Calculated properties

Within HSE06 hybrid DFT, tetragonal La2InSi [P4/mmm] (lattice fixed to that of La2InGa) is found to have a calculated E_gap of 0.00 eV.
Pb4Se2STe [Cmmm] was studied in revM06, where its calculated E_gap equals 2.20 eV.
MgV2O6 [C2/m] (-1.2% uniaxial strain along [100]) was studied in HSE06 hybrid DFT (remark: doubtful: a label or description may not fit the structure that was computed), where its calculated E_gap equals 4.16 eV.
Within r2SCAN+SOC, monoclinic BaPAs [P21/m] is found to have a calculated E_gap of 0.00 eV.